First-principles data

## Mg₂HgCdSe₄ (P3m1, #156)
DFT-PBEsol results
remark: doubtful
mean electronic dielectric constant ε∞: 7.671
n∞ (orientational average): 2.770

## Ba₂TlSbO₆ (R-3, #148)
DFT-r2SCAN results
remark: doubtful
mean electronic dielectric constant ε∞: 5.303
n∞ (orientational average): 2.303

## Ba₂AgCuTe₂F₂ (P-4m2, #115)
DFT-PBEsol results
mean electronic dielectric constant ε∞: 6.922
n∞ (orientational average): 2.631

## MgAgAs-type HfNiSn
DFT-PBEsol results
remark: doubtful
mean electronic dielectric constant ε∞: 20.62
n∞ (orientational average): 4.541

## AgAuPbO₂ (C2/c, #15)
DFT-PBEsol results
remark: doubtful
mean electronic dielectric constant ε∞: 9.012
n∞ (orientational average): 3.002

## AlPGeS (P3m1, #156)
HLE16 results
mean electronic dielectric constant ε∞: 6.080
n∞ (orientational average): 2.466
extraordinary minus ordinary refractive index: -0.629

## MgCd₃Se₃Te (P3m1, #156)
HLE16 results
mean electronic dielectric constant ε∞: 4.921
n∞ (orientational average): 2.218

## CsRbBrI (P4/mmm), -3% uniaxial strain along [100], other dimensions held
AM05 results
mean electronic dielectric constant ε∞: 2.740
n∞ (orientational average): 1.655

## CsAsCl₆ (F-43m, #216)
DFT-PBEsol results
remark: doubtful
mean electronic dielectric constant ε∞: 2.755
n∞ (orientational average): 1.660

## ordered GaP₀.₅As₀.₅ (Cm, #8), under biaxial strain of +3% in the (010) plane
DFT-r2SCAN results
remark: doubtful
mean electronic dielectric constant ε∞: 10.97
n∞ (orientational average): 3.312

## B3P2As (Pmm2)
DFT-PBEsol results
remark: doubtful
mean electronic dielectric constant ε∞: 9.586
n∞ (orientational average): 3.096

## Ac₂HfN₂O₂ (I4/mmm, #139)
DFT-PBEsol results
remark: doubtful
mean electronic dielectric constant ε∞: 7.659
n∞ (orientational average): 2.768

## AgSO₃ (P2₁/m, #11)
EV93 results
mean electronic dielectric constant ε∞: 5.317
n∞ (orientational average): 2.306

## KVN₂ (Fd-3m, #227)
DFT-PBEsol results
remark: doubtful
mean electronic dielectric constant ε∞: 20.81
n∞ (orientational average): 4.561

## SrTaNO₂ (P4mm, #99)
DFT-PBEsol results
remark: doubtful
mean electronic dielectric constant ε∞: 5.944
n∞ (orientational average): 2.438

## BaPb₂Te₂Se (Immm, #71)
AK13 results
mean electronic dielectric constant ε∞: 10.43
n∞ (orientational average): 3.230